Calculated properties

| formula | case | method | remark | result |
|---|---|---|---|---|
| AlN(10-10) slab with each top Al terminated by a single NH2 and each top N by a single H | N atom (in C4H13N2Si; bonded to 2 C and Si; accepting an H bond from N; one of 2 alike) of the adsorbed product of the step N-H* + SiH(NMe2)3 → N-SiH(NMe2)2* + HNMe2, coverage 1.08 per nm² | r2SCAN on r2SCAN+rVV10 geometries | the product may have lower forms | Bader charge on N in the ground state -1.57 e; net Bader charge of the core-ionized nitrogen atom, core-hole charge included -1.35 e; adsorbate's uptake of Bader electrons in response to core ionisation (overstates the charge transfer) 0.12; range of initial-state N 1s core-level shifts among like atoms (max − min) 0.06 eV |
| hydroxylated monoclinic ZrO2(-111), with 4.5 bridging OH per nm² | N atom (in C6H18N3Ti; bonded to 2 C and Ti, and to Zr of the surface; one of 2 alike) of the adsorbed product of the step O-H* + Ti(NMe2)4 → O-Ti(NMe2)3* + HNMe2, coverage 0.75 per nm² | r2SCAN on r2SCAN+rVV10 geometries | the product may have lower forms | Bader charge on N in the ground state -1.28 e; net Bader charge of the core-ionized nitrogen atom, core-hole charge included -1.21 e; adsorbate's uptake of Bader electrons in response to core ionisation (overstates the charge transfer) 0.23; range of initial-state N 1s core-level shifts among like atoms (max − min) 0.12 eV |
| β-Si3N4(0001) with 6.0 OH and 6.0 NH per nm² | N atom (in C16H40N4Ta, which has no bond to the surface; bonded to H, 2 C and Ta; donating an H bond to O) of reacted Ta(NtBu)(NEt2)3 (turned into C16H40N4Ta (with H from the slab, with no bond to the surface)), coverage 0.67 per nm² | r2SCAN on r2SCAN+rVV10 geometries | the surface is metastable, as it has a lower form; other products may be lower | Bader charge on N in the ground state -1.27 e; net Bader charge of the core-ionized nitrogen atom, core-hole charge included -1.22 e; adsorbate's uptake of Bader electrons in response to core ionisation (overstates the charge transfer) 0.09 |
| aminated monoclinic HfO2(001), with 3.8 bridging NH2 and 3.8 bridging OH per nm² | surface N atom (bonded to 2 H and 2 Hf, and to Hf of the adsorbate; donating an H bond to Cl; 0.1 Å above the adsorbate-free surface's top heavy atom) beside intact adsorbed HfCl4, coverage 0.95 per nm² | r2SCAN on r2SCAN+rVV10 geometries | the surface is metastable, as it has a lower form | Bader charge on N in the ground state -1.50 e; net Bader charge of the core-ionized nitrogen atom, core-hole charge included -1.39 e |
| hexagonal GaN | beryllium–scandium complex (BeGa–ScGa), charge -1, atom: N with 1 Be at 1.79 Å, 2 Ga at 1.92 Å and 1 Sc at 2.04 Å, 1.8 Å from the defect | r2SCAN meta-GGA | - | ground-state Bader charge of N -1.79 e; shift in the QTAIM atomic charge of N from its value in the defect-free crystal -0.18 e |